Calculated properties

[HSE06] silicon, interstitial germanium diffusion, doubly positive (remark: In r2SCAN, at the highest saddle, a mostly empty level lies below the host's valence edge, so the defect may not quite hold this charge there; In earlier runs, with structures that HSE06 relaxed itself, its barrier was 1.39 eV, so r2SCAN's may not suit this or the later methods): ΔEm for three-dimensional migration = 1.53 eV
[r²SCAN+U+rVV10] Mn1 Mo1 O6 Te1 in No. 18: calculated direct gap Eg^dir = 2.47 eV, calculated fundamental gap including spin–orbit effects = 2.36 eV
[r²SCAN+rVV10] rock-salt SrS in Fm-3m, (110) surface, ending in SrS over SrS, from the bulk band edges: electron affinity = 2.03 eV
[HSE06] gallium arsenide, pair made of a carbon substitutional on arsenic and a zinc substitutional on gallium (remark: shallow levels aren't counted): lowest-energy charge state throughout the bandgap = -2 e
[r²SCAN+rVV10] (103) Ba1 Bi2 Zn1 surface in No. 139, Ba-terminated, with Zn beneath: electron work function = 2.76 eV
[r²SCAN+rVV10 with HSE06 band edges] galena (PbS) in Fm-3m, Li on Pb's site, in the growth that favours it most: defect formation energy at the valence band maximum (q = 0) = 0.33 eV, defect formation energy at the valence band maximum (q = -1) = 0.34 eV
[HSE06] Mg2In2Se4S in P-3m1: calculated monolayer energy gap = 2.00 eV
[HSE06] barium digermanate in No. 64, vacant barium site: (-1/-2) charge transition level above the VBM = 1.03 eV, (-1/-2) charge transition level below the CBM = 2.88 eV